crystal  symmetry  system  theory  remark  result
amorphous InGaZnO4 surface at a coverage of 6.9 OH per nm²  -  Cl atom (bonded to Hf; accepting an H bond from O; Cl-Hf 2.54 Å; one of 3 alike) of intact adsorbed HfCl4, adsorbate coverage of 0.86 per nm²  PBEsol ΔSCF on r²SCAN+rVV10 geometries  not checked against measurements; one small patch, and a learned potential made the glass; the surface is metastable, as it has a lower form; a bond of the surface opens  EB(Cl 2p3/2) − EB(Cl 2p3/2, Cl bonded to Hf in HfCl4 gas) -3.40 eV
otherwise pristine 2×1-reconstructed silicon (001) surface  -  band of the Sn-H stretch of SnH bonded to three Si (one mode per cell) at the reacting site before the step Cl* + H* → HCl(g) (at neighbouring atoms of two dimers in one row (Si-Cl and Sn-H)), slab model with a cell area of 2.4 nm²  rev-vdW-DF2  -  harm. freq. 1776 cm-1
gaseous CH2FCl  -  name: chlorofluoromethane  binary-encounter-Bethe (BEB) theory on Hartree-Fock orbitals with an ωB97M-V threshold  not checked against measurements  k_ion (Maxwellian electrons, kBT = 2 eV) 7e-17 m³/s; k_ion (Maxwellian electrons, kBT = 3 eV) 7.4e-16 m³/s; k_ion (Maxwellian electrons, kBT = 5 eV) 5.9e-15 m³/s; k_ion (Maxwellian electrons, kBT = 10 eV) 3.6e-14 m³/s
reaction 3 Pt(MeCp)(CH3)3(g) + SiHCl3(g) → Pt3Si(s) + 3 cyclo[C(CH2)CHCHCHCH](g) + 2 C2H4(g) + 5 CH4(g) + 3 HCl(g)  -  -  RPBE//rev-vdW-DF2  this method missed its lab check, putting depositions too far uphill  reaction energy without zero-point or thermal corrections -1.94 eV; ΔG_rxn (200 °C, each gas at 1 bar) -8.14 eV; ΔG_rxn (300 °C, each gas at 1 bar) -9.29 eV; ΔG_rxn (400 °C, each gas at 1 bar) -10.42 eV
pair of neutral Cl and Re atoms in vacuum  -  unrestricted formalism, lowest electronic state obtained  scalar-relativistic r²SCAN  -  2M_S at R = 0.7 Å 2; 2M_S at R = 0.8 Å 2; 2M_S at R = 0.9 Å 2; 2M_S at R = 1 Å 2; 2M_S at R = 1.1 Å 0.00; 2M_S at R = 1.2 Å 0.00
ZnO:Sr (33.3 cat%), layered hexagonal structure with the layers fixed flat  -  cell and ions relaxed to zero stress, single Zn32Sr16O48 SQS cell  HSE06 on r²SCAN+rVV10 geometries  this method missed its lab check  computed energy band gap (counting any defect levels) 3.0 eV
formation of ReCl4 and SiH3Cl from ReCl5 and SiH3 via gas-phase abstraction  -  -  ωB97X-D3(BJ)  -  length of the reacting Re–Cl bond in the first reactant 2.29 angstrom; Re-Cl Mayer BO (reacting bond, reactant 1) 1.04; Hirshfeld atomic charge on rhenium in reactant 1 0.46 e
β-Ga2O3  -  Sn(Ga)-V(O), charge +1, on the O site with 3 Ga at 1.84 to 1.94 Å and the Ga site with 4 O at 1.84 to 1.87 Å, atom: O with 2 Ga at 1.84 to 1.94 Å and 1 Sn at 2.05 Å, 2.0 Å from the defect  r²SCAN ΔSCF  such values missed their lab check  O 1s BE shift referenced to the same crystallographic site in the pristine host -0.06 eV; O 1s core-level binding energy shift relative to the average over O sites in the perfect crystal 0.06 eV; initial-state O 1s binding-energy shift with respect to the corresponding site in the pristine crystal 0.20 eV; final-state contribution to the O 1s core-level shift relative to the same site in the perfect crystal -0.26 eV
α-quartz SiO2  P3221  Pb on Si's site, charge +1, spin 1/2, about C1 symmetry, nucleus: O with 2 Si at 1.59 to 1.64 Å, 2.49 Å from the atom with the most spin  r²SCAN on HSE06 geometries  HSE06, which gave the structure, may spread the hole too far; in a test radical the isotropic part was over 25% off the all-electron value  isotropic hyperfine parameter a for ¹⁷O -9.47 MHz; ¹⁷O dipolar hyperfine coupling T (A∥ = a_iso + 2T) -17.8 MHz
amorphous In-Ga-Zn-O (In:Ga:Zn = 1:1:2)  -  O atom (neighbours Zn at 1.94 Å (which has 4 O), Zn at 1.94 Å (4 O), Zn at 2.00 Å (4 O), In at 2.25 Å (5 O)), sample 1, generated by quenching, no defect introduced, smeared by 1 eV, energy axis anchored to the peak position measured for ZnO  r²SCAN with half a core hole  not checked against measurements; a learned potential made the glass  O K-edge XAS peak cross-section (1st of 5 peaks) 1.02 Mb; O K-edge XAS peak cross-section (peak 2 of 5) 0.86 Mb; O K-edge XANES intensity at the top of peak 3 of 5 (as a cross section) 1.10 Mb; photoabsorption cross-section σ at O K-edge peak 4 of 5 0.52 Mb; photoabsorption cross-section σ at O K-edge peak 5 of 5 0.52 Mb
Y_Hf–V_O complex at the 180° (100) domain wall in orthorhombic Pca2_1 Hf0.5Zr0.5O2  -  with the tetragonal pattern reversed and the polar layers in register, cations ordered in planes that alternate along c, charge +1, defect at (0, 0, 0) and (0.25, -0.25, -0.25) of the non-polar parent's cell, 3-fold O site, one defect per 51 Å² of wall, wall moving with oxygen crossing the cation plane  r²SCAN+rVV10  not checked against measurements  total barrier to moving the same area of domain wall with no defect present 0.112 eV
the reaction AlHCl2* → AlHCl* + Cl* on Al/Ni-terminated NiAl(110)  -  -  harmonic transition-state theory on r²SCAN+rVV10//rev-vdW-DF2  the same calculation in rev-vdW-DF2 missed its lab check on barriers; no saddle was found on the path  log10 of the forward rate constant in s⁻¹ at 200 °C 9.1; log10 of the forward rate constant in s⁻¹ at 300 °C 10.0; log10 of the forward rate constant in s⁻¹ at 400 °C 10.6; log10(k_rev/s⁻¹) at 300 °C, per site at unit coverages 13.0; log10 of the reaction probability per gas-surface collision at 300 °C 0.0
[1-100] symmetric tilt grain boundary with boundary plane (11-29) in hcp Ru  -  -  LAK + Landauer transport  the same calculation in r2SCAN missed its lab check  RA 0.706 fΩ m²; ⟨R⟩, average electron reflection probability 55.3 %; Landauer–Büttiker conductance per unit area 0.7837 ×10¹⁵ S/m²
orthorhombic TiSi2  #70  free-standing 0.41 nm thick (010) film, a < b < c setting, 6 atomic planes, Si-terminated top and bottom, as-cut spacing of 0.72 Å to the next Ti plane, 300 K, I ∥ [100]  PBEsol on rescaled r²SCAN geometries  not checked against measurements; partly reconstructed from the ideal cut; very sensitive to the Fermi level  ballistic conductance per unit width G/W 1.22 G₀/nm; Sharvin conductance per unit cross section GSh/A 0.231 ×10¹⁵ S/m²; ballistic conductance per area normalized to the bulk value 0.343; conductivity normalised by its bulk value at the same constant τ 0.109
ZrO2 with the monoclinic P21/c structure and dual cation substitution by Sc (6.25%) and Ta (6.25%)  -  cell and ions relaxed to zero stress, single Zr28Sc2Ta2O64 SQS cell  r²SCAN+rVV10  not checked against measurements  ε∞ (mean) 4.92
dissociation of gaseous Rh(CO)2 into Rh(CO) and CO  -  -  B2GP-PLYP-D3(BJ)//ωB97X-D3(BJ)  not checked against measurements  bond dissociation energy at 0 K 1.61 eV
rutile-type TiO2–SiO2 superlattice with (100) interfaces  -  1 and 1 cation planes in turn, stress-free, space group Cmmm, the ideal rutile cell's axes, single domain at 0 K and fixed strain  r²SCAN+rVV10 with PBEsol's Born charges and ε∞  this method missed its lab check; undoped rutile TiO2 comes out much too soft  lowest principal static dielectric constant 19.1; intermediate principal component of the diagonalized static dielectric tensor 33.5; maximum static dielectric eigenvalue ε_max 126
polar orthorhombic (Pca21) ZrO2 with Sr on 6.25% of the cation sites and Mo on 6.25% of the cation sites  -  stress-free, one quasi-random Zr28Sr2Mo2O64 cell  r²SCAN+rVV10  not checked against measurements  ε∞ (mean) 5.19
O2/a-HfO2 (6.7 F nm⁻²)  -  associative (non-dissociative) adsorption at 0.84 nm⁻²  r²SCAN+rVV10 in VASP  not checked against measurements; one small patch, and a learned potential made the glass; the surface is metastable, as it has a lower form  adsorption energy, negative when adsorption is favourable -0.30 eV
amorphous Si36N22C28H54 (SiCN:H, [H] = 39 at.%)  -  reaction Si-N + NH3 → Si-NH2 + H-N of one molecule with one Si-N bond, attack on Si (linked to 3 N, 1 C) with N leaving (linked to 1 H, 2 Si, at 118° and 128° to the breaking bond), for one representative linkage of 1.72 Å  rev-vdW-DF2 on r²SCAN+rVV10 geometries  barely checked against measurements; the glass is a bond-switching model; other bonds change too; probably about 0.2 eV too low, to judge by coupled cluster on molecules; the highest of 2 saddles  reaction barrier measured from the free molecule and the empty glass 2.94 eV; barrier height from the molecule's lowest-energy configuration adjacent to the bond 2.53 eV
cubic Cu  #225  Mn(Cu) center  PBEsol + defect scattering theory  the functionals differ widely  specific residual resistivity (dilute limit) 4.18 μΩ cm per at.%
gas-phase reaction CH3NCO → CH3N + CO  -  -  RPBE//PBE0-D3(BJ)  not checked against measurements  heat of reaction, ΔH, at 298 K 320.1 kJ mol⁻¹
a-Si3N4 slab terminated by NH2 (4.3 nm⁻²) and NH (4.3 nm⁻²)  -  reaction N-H* + Ru(EtCp)2 → N-Ru(EtCp)* + EtCpH (Ru(EtCp)2 = bis(ethylcyclopentadienyl)ruthenium) at a full inhibitor layer of dichlorodimethylsilane (bound by SiMe2Cl2 + H* → SiC2H6Cl* + HCl; 2.6 per nm²), 1.16 nm² periodic slab, gas held at 10 Pa  transition-state theory on ωB97M-V//r²SCAN+rVV10  not checked against measurements; a higher saddle may lie on the way; an unconfirmed saddle; its edge-sharing tetrahedra may be unusually reactive; one patch of a glass that a learned potential made; the separated products may be too high; the slab has a lower form; with estimated vibrations  log10(net TOF / s⁻¹) at 150 °C, without competing reactions -43.9; log10(net TOF / s⁻¹) at 250 °C, without competing reactions -35.8; log10(net TOF / s⁻¹) at 350 °C, without competing reactions -30.2
bare Ag(111)  -  ordered monolayer of the thiol C4H10S (R-SH → RS* + ½ H2, R = butyl), 3.97 molecules per nm², 2 per cell  r²SCAN+rVV10 on rev-vdW-DF2 geometries  this kind of calculation missed its lab check; without the metal adatoms that real thiolates bind; such changes were mostly too negative  work function shift relative to the uncoated surface -0.50 eV
gas-phase reaction HfCpCl3 + Si(NH2)4 → Hf(NHSi(NH2)3)CpCl2 + HCl  -  second reactant: a molecular model of an amino group; surface modeled: silicon nitride  transition-state theory with Eckart tunneling on ωB97M-V//ωB97X-D3(BJ)  not checked against measurements; the pair has a much lower bound form, so the molecule may stay on the site instead; another of the model's groups binds in the highest saddle, which may lie too low  log10 of the high-pressure-limit rate constant (cm³ molecule⁻¹ s⁻¹) at 100 °C -16.8; log10 of the high-pressure-limit rate constant (cm³ molecule⁻¹ s⁻¹) at 200 °C -16.9; log10 of the high-pressure-limit rate constant (cm³ molecule⁻¹ s⁻¹) at 300 °C -16.9; log10 of the high-pressure-limit rate constant (cm³ molecule⁻¹ s⁻¹) at 400 °C -16.9
H-terminated Ge(111) (one H per surface Ge atom)  -  etch step (*Ge)GeHCl2 + HF(g) → *GeH + GeHCl2F(g) (HF breaking the last Ge-Ge back bond), lateral cell size: 1.25 nm²  RPBE//r²SCAN+rVV10  r2SCAN+rVV10 missed its lab check on barriers  reaction barrier measured from the adsorbed initial state 1.98 eV; transition-state energy relative to the separated reactants 1.93 eV; reverse barrier height measured from the adsorbed product state 1.82 eV
O vacancy binding two H atoms in amorphous Ga-Zn-O (Ga:Zn = 1:5)  -  -  HISS  a learned potential made the glass; not checked against measurements  SD over sites of the vacancy-filling reaction energy per H atom, H2 gas as source, charge 0 before and 0 after filling, EF = E_CBM 0.32 eV; SD over sites of the vacancy-filling reaction energy per H atom, H2 gas as source, charge +2 before and 0 after filling, EF = E_CBM 0.41 eV
Si0.5Ge0.5(100)(2×1) surface with one hydrogen atom bonded to each end of every dimer  -  Al atom (in C5H13AlO; bonded to O and 2 C, and to Ge of the surface) of reacted AlMe2(OiPr) (inserted into a surface Ge-Si bond), adsorbate coverage of 0.82 per nm²  PBEsol ΔSCF on r²SCAN+rVV10 geometries  its lab check passed, but had no case like this; one random arrangement of the alloy; its calibration, in a metal, may not carry over; other products may be lower  Al 2p3/2 binding energy (referenced to the vacuum level of the adsorbate-free surface, calibrated to one measured line) 77.45 eV
C interstitial at the Σ27 boundary joining (1 -4 1) and (-11 -4 5) planes of two bcc Mo grains, asymmetric, misorientation 35.4°  -  MLFF-screened site, rank 14 out of 67 counting from the most stable, areal solute concentration 0.79 atoms/nm²  PBEsol + Landauer transport  the same calculation in r2SCAN missed its lab check on pure metals' clean boundaries  excess specific resistance relative to the clean boundary 0.012 fΩ m²; RA 0.920 fΩ m²; average electron reflection coefficient, incident from the (1 -4 1) grain 54.0 %; average electron reflection coefficient, incident from the (-11 -4 5) grain 53.4 %; Landauer–Büttiker conductance per unit area 0.5834 ×10¹⁵ S/m²
fluorinated α-Al2O3(0001), with 15.3 bridging F per nm²  -  band of the antisymmetric Al-F stretch of F bonded to two Al (mixed with the motion of the slab's own bonds; skeletal bend at Al bonded to three F and three O; the lower in wavenumber of 2 such; 8 modes per cell), slab model with a cell area of 1.4 nm²  PBEsol  not checked against measurements; less sure, as it couples to atoms that were held; rough, from few k-points  in-plane infrared intensity Ix + Iy per cell 6500 km/mol
amorphous In-Ga oxide (In:Ga = 1:5)  -  O atom (bonded to 3 Ga; 2.65 Å from the defect) at an O vacancy holding one H (charge +1; as H on metal; the missing O was bonded to 3 Ga; nearest metals Ga at 1.9 Å, Ga at 2.1 Å, Ga at 2.3 Å, In at 3.0 Å and Ga at 3.4 Å)  LAK on r²SCAN geometries  such values missed their lab check; a learned potential made the glass  C_Q(¹⁷O) 5.35 MHz
pair of neutral W and Hg atoms in vacuum  -  lowest-lying state found, rV(r)/(Z_1Z_2) in atomic units  scalar-relativistic r²SCAN  not checked against measurements; lacks spin-orbit coupling, which matters here  Coulomb screening function at an internuclear distance of 2 Å 0.000112; Coulomb screening function at an internuclear distance of 2.2 Å 4.04e-05; Coulomb screening function at an internuclear distance of 2.4 Å 5.1e-06; Coulomb screening function at an internuclear distance of 2.6 Å -1.05e-05; Coulomb screening function at an internuclear distance of 2.8 Å -1.57e-05